DFT results

formula	symmetry	case	method	remark	EA [eV]
NH₄In(HPO₃)₂	P6₃mc, No. 186	(101̄0) slab, terminated by half a plane of H₂P₂, with O beneath, from the bulk band edges	r²SCAN+rVV10	-	1.68
NaTb(SO₄)₂·H₂O	P3₁21, No. 152	(101̄0) slab, O-terminated, with 3 O beneath, from the bulk band edges	r2SCAN meta-GGA	4f levels left out	1.37
Al2Ge2O7	P21/c	(010) surface, ending in 2 O over Al, from the bulk band edges	r2SCAN meta-GGA	-	3.99
ZnGa₂SeS₃	P1, No. 1	(201) slab, ZnGa₂SeS₃-terminated, with ZnGa₂SeS₃ beneath, from the bulk band edges	r2SCAN meta-GGA	-	4.01
potassium tetrathioarsenate	Pnma, No. 62	(011) slab, terminated by half a plane of S, with S beneath, from the bulk band edges	r²SCAN+rVV10	-	3.23
Ti₂FeNiSb₂	R3m, No. 160	(011̄2) slab, terminated by 2 Sb, with FeNi beneath, from the bulk band edges	HSE06 hybrid DFT	-	3.61
Sr₆CaZr(BO₃)₆	R3̄, No. 148	(112̄0) slab, O-terminated, with half a plane of Sr and Sr beneath, from the bulk band edges	r2SCAN meta-GGA	-	-0.44
C₂H₈Cl₂CuN₄	C2/c, No. 15	(001) slab, terminated by H (out of H₃N), with half a plane of H, half a plane of C₂H₄, half a plane of H, CN, Cl, H₂N (out of H₃N) and HN beneath, from the bulk band edges	r²SCAN+rVV10	-	4.29
ordered Mg₀.₅Zn₀.₅Se	I4̄2d, No. 122	(101) slab, terminated by half a plane of Se, with Zn beneath, from the bulk band edges	r²SCAN+rVV10	-	4.41
LaSiP₃	P2₁/c, No. 14	(010) slab, P-terminated, with La beneath, from the bulk band edges	HSE06 hybrid DFT	-	2.81
ordered GeTe₀.₂₅Se₀.₇₅	Pmn2₁, No. 31	(110) slab, terminated by half a plane of Te, with Ge beneath, from the bulk band edges	r²SCAN+rVV10	-	4.05
BeCdSn₂As₄	I4̄2m, No. 121	(110) slab, terminated by half a plane of As, with 2 Sn beneath, from the bulk band edges	HSE06 hybrid DFT	-	4.22
Cu₃Ga₂(SeO₃)₆	P2₁/c, No. 14	(001) slab, terminated by O (out of SeO), with half a plane of O, Se (out of SeO) and 2 O beneath, from the bulk band edges	HSE06 hybrid DFT	-	5.21
C₁₂H₁₂Br₂N₂Zn	P1̄, No. 2	(012̄) slab, Br-terminated, with H beneath, from the bulk band edges	r²SCAN+rVV10	-	2.91
SbO(PO4)	C2/c	(110) surface, ending in O over P, from the bulk band edges	HSE06 hybrid DFT	-	7.37
disodium diselenide	P6₃/mmc, No. 194	(101̄1) slab, terminated by half a plane of Na, with Na and Se beneath, from the bulk band edges	r²SCAN+rVV10	-	2.61
diruthenium trisilicide	Pbcn, No. 60	(110) slab, Si-terminated, with Si and Si beneath, from the bulk band edges	r2SCAN meta-GGA	-	4.30
Na₂NiCrF₇	Imma, No. 74	(011) slab, terminated by 2 F (out of 3 F), with F beneath, from the bulk band edges	HSE06 hybrid DFT	-	2.92
Ba₃In₂O₅Cl₂	I4/mmm, No. 139	(001) slab, Cl-terminated, with Ba beneath, from the bulk band edges	HSE06 hybrid DFT	-	3.26
Ca₂GaNbO₆	C2/m, No. 12	(110) slab, terminated by half a plane of Ga, with O beneath, from the bulk band edges	HSE06 hybrid DFT	-	1.51
Ta2MoO6	C2/m	(110) surface, ending in O over O and Ta, from the bulk band edges	HSE06 hybrid DFT	-	3.30
ordered Hg₀.₅Zn₀.₅S	P4̄m2, No. 115	(100) slab, ZnS-terminated, with HgS beneath, from the bulk band edges	r2SCAN meta-GGA	-	4.86
γ-dinickel orthosilicate	-	(110) slab, terminated by half a plane of NiO₂, with NiSiO₂ beneath, from the bulk band edges	HSE06 hybrid DFT	-	3.25
Mg(H₂SO₄)₂(HSO₄)₂	P2₁/c, No. 14	(001) slab, O-terminated, with HO (out of HO₂), H (out of HO₂), O, O, half a plane of S, HO, 2 O (out of HO₂), O (out of HO₂) and Mg beneath, from the bulk band edges	HSE06 hybrid DFT	-	1.23
BiS2	C2/m	(001) surface, ending in S over Bi, from the bulk band edges	r²SCAN+rVV10	-	3.81
Bi₄Nb₂O₁₁	P1̄, No. 2	(001) slab, terminated by half a plane of O, with O beneath, from the bulk band edges	HSE06 hybrid DFT	-	3.74
Na₂TiCl₄	Pbam, No. 55	(010) slab, Na-terminated, with Cl beneath, from the bulk band edges	r²SCAN+U	-	2.38
YMoN₃	C2/c, No. 15	(001) slab, N-terminated, with 2 N beneath, from the bulk band edges	HSE06 hybrid DFT	-	4.30
La₃CoGaS₇	P6₃, No. 173	(112̄0) slab, terminated by half a plane of S, with half a plane of Co₂Ga₂S₂, half a plane of S, La, 2 S, S, LaS, La, La, LaS, S, 2 S, La and 2 S beneath, from the bulk band edges	HSE06 hybrid DFT	-	3.49
defect chalcopyrite zinc indium selenide	-	(110) slab, terminated by half a plane of ZnIn, with Se beneath, from the bulk band edges	r²SCAN+rVV10	-	4.51
monoclinic MnSb₂S₄	-	(102̄) slab, S-terminated, with S, S and Sb beneath, from the bulk band edges	HSE06 hybrid DFT	-	4.01
C₁₀H₂₀CaN₂O₈S₂	P1̄, No. 2	(100) slab, O-terminated, with H (out of OH), half a plane of H, S, C, H, O (out of OH), 2 H, O, C and H beneath, from the bulk band edges	r²SCAN+rVV10	-	2.54